{"compound": "MoTiCN", "space_group": "P3m1", "method": "PBE", "N(E) within ~0.4 eV of E_F [states/eV per atom]": 0.352, "spin polarization near the Fermi level [%]": -0.25, "largest on-site spin moment [Bohr magnetons]": 0.527}
{"compound": "ZnSiSb₂", "space_group": "R3m", "system": "Sn_Si defect, 1 in every 13 substituted", "method": "AM05", "N(E) within ~0.4 eV of E_F [states/eV per atom]": 0.218}
{"compound": "Si5C4Ge", "space_group": "Cm", "system": "Bi substituting for Si (site 2 of 5), 1 in 15", "method": "PBE+D3", "N(E) within ~0.4 eV of E_F [states/eV per atom]": 0.150}
{"compound": "NbSiC2", "space_group": "P63mc", "method": "PBE", "N(E) within ~0.4 eV of E_F [states/eV per atom]": 0.399}
{"compound": "Pt₂Zr₂Si₃Ge", "space_group": "Pmm2", "method": "LDA", "N(E) within ~0.4 eV of E_F [states/eV per atom]": 0.510}
{"compound": "alpha-SnO", "space_group": "P4/nmm", "system": "neutral Snᵢ defect, 32 atoms/cell", "method": "rev-vdW-DF2", "N(E) within ~0.4 eV of E_F [states/eV per atom]": 0.123}
{"compound": "ordered Hf₀.₅Zr₀.₅As", "space_group": "P-6m2", "system": "Sb_As defect (next to 3 Hf and 3 Zr), x_Sb = 25%", "method": "r2SCAN", "N(E) within ~0.4 eV of E_F [states/eV per atom]": 0.472}
{"compound": "majindeite (Mo₃Mg₂O₈)", "system": "F_O defect (next to 1 Mg and 3 Mo), 1 in every 16 substituted", "method": "RPBE", "remark": "doubtful: the cells may differ in a second way, such as a distortion that only some of them made, so their differences needn't come from the stated change", "N(E) within ~0.4 eV of E_F [states/eV per atom]": 0.185}
{"compound": "TiNiSi2", "space_group": "P4/mmm", "system": "Ta substituting for Ti, 1 in 8", "method": "PBE", "N(E) within ~0.4 eV of E_F [states/eV per atom]": 0.533}
{"compound": "orthorhombic PtSi", "space_group": "Pnma", "system": "(010) surface, 7.2 Å film", "method": "PBE", "N(E) within ~0.4 eV of E_F [states/eV per atom]": 0.395}
{"compound": "rutile CrO2", "space_group": "P42/mnm", "system": "Sc substituting for Cr, 1 in 8", "method": "LDA", "N(E) within ~0.4 eV of E_F [states/eV per atom]": 0.367, "spin polarization near the Fermi level [%]": 98.54, "total magnetic moment per cell [Bohr magnetons]": 13, "largest on-site spin moment [Bohr magnetons]": 2.225}
{"compound": "Al₄YLa", "space_group": "I-4m2", "method": "PBE", "N(E) within ~0.4 eV of E_F [states/eV per atom]": 0.571, "alloy formation enthalpy from the Fd-3m parent compounds YAl₂ and LaAl₂ [meV atom⁻¹]": 23.84}
{"compound": "B1 TaC", "method": "LDA", "remark": "doubtful", "N(E) within ~0.4 eV of E_F [states/eV per atom]": 0.306}
{"compound": "Pt₄S₃Se₃Te₂", "space_group": "Pm", "method": "r2SCAN", "N(E) within ~0.4 eV of E_F [states/eV per atom]": 0.187}
{"compound": "Zr₄CN₃", "space_group": "Pmmm", "system": "neutral V_N defect (site 1 of 2), 32 atoms/cell", "method": "PBE", "N(E) within ~0.4 eV of E_F [states/eV per atom]": 0.325}
{"compound": "B₄N₂AsP", "space_group": "P1", "system": "C_N defect (site 1 of 2), x_C = 12.5%", "method": "PBEsol", "N(E) within ~0.4 eV of E_F [states/eV per atom]": 0.108}
{"compound": "WTaSi₄", "space_group": "C2/m", "system": "Nb_W defect, x_Nb = 25%", "method": "r2SCAN", "N(E) within ~0.4 eV of E_F [states/eV per atom]": 0.233}
{"compound": "RuTiBa₂O₆", "space_group": "P4/mmm", "system": "Bi_Ti defect, 1 in every 4 substituted", "method": "r2SCAN", "N(E) within ~0.4 eV of E_F [states/eV per atom]": 0.204, "spin polarization near the Fermi level [%]": -63.54, "total magnetic moment per cell [Bohr magnetons]": 9.545, "largest on-site spin moment [Bohr magnetons]": 1.317}
{"compound": "NbMoSe₄", "space_group": "P-6m2", "method": "PBE+D3(BJ)", "N(E) within ~0.4 eV of E_F [states/eV per atom]": 0.394}
{"compound": "CuAl", "space_group": "R-3m", "system": "Zn_Al defect, 1 in every 16 substituted", "method": "PBE", "N(E) within ~0.4 eV of E_F [states/eV per atom]": 0.321}
{"compound": "Al₄ZnNi", "space_group": "I422", "method": "PBEsol", "N(E) within ~0.4 eV of E_F [states/eV per atom]": 0.372}
{"compound": "MoHfN₂", "space_group": "P-6m2", "method": "PBE", "N(E) within ~0.4 eV of E_F [states/eV per atom]": 0.412}
{"compound": "bcc Fe", "space_group": "Im-3m", "method": "LDA", "N(E) within ~0.4 eV of E_F [states/eV per atom]": 0.970, "spin polarization near the Fermi level [%]": 32.29, "largest on-site spin moment [Bohr magnetons]": 2.050, "measured": "ordered moment 2.175 μB (α, for Fe, 300 K, spin moment)"}
{"compound": "VTaC", "space_group": "P3m1", "system": "neutral Vac_C defect, 27 atoms/cell", "method": "PBE", "N(E) within ~0.4 eV of E_F [states/eV per atom]": 0.650}
{"compound": "TaNbCo3Ga", "space_group": "P-6m2", "method": "r2SCAN", "N(E) within ~0.4 eV of E_F [states/eV per atom]": 1.189}
{"compound": "RhAl₂", "space_group": "P4/mmm", "system": "neutral Rhᵢ defect, 24 atoms/cell", "method": "r2SCAN", "N(E) within ~0.4 eV of E_F [states/eV per atom]": 0.307}
{"compound": "Zr₂HO₃", "space_group": "Pn-3m", "method": "WC", "remark": "doubtful", "N(E) within ~0.4 eV of E_F [states/eV per atom]": 0.539}
{"compound": "Ta2Sn2S6TeSe", "space_group": "P3m1", "method": "LDA", "N(E) within ~0.4 eV of E_F [states/eV per atom]": 0.368}
{"compound": "TaNb5N6", "space_group": "Cm", "method": "PBEsol", "N(E) within ~0.4 eV of E_F [states/eV per atom]": 0.209}
{"compound": "K2LaScNb4O12", "space_group": "I4/mmm", "method": "PBEsol", "N(E) within ~0.4 eV of E_F [states/eV per atom]": 0.396}
{"compound": "WTaHf₂C₃", "space_group": "R3m", "method": "RPBE", "N(E) within ~0.4 eV of E_F [states/eV per atom]": 0.458}
{"compound": "pyrite-type PtSb₂", "method": "PBEsol", "N(E) within ~0.4 eV of E_F [states/eV per atom]": 0.179}